Calculated properties

[r²SCAN] Cs2Ce4Cu4S9 (C2/m, No. 12): N(EF) = 0.20 per eV per atom